Simulation summary

- Ce3Co8P6 (Cmmm): r²SCAN largest atomic moment 1.75 μB, magnetisation 0.07 T, size of the spin polarisation at Fermi level 25 %
- Li2CsCl3 (No. 60): r²SCAN+rVV10 density 2.78 g/cm³, energy above competing phases 1 meV/atom, cohesive energy 3.52 eV/atom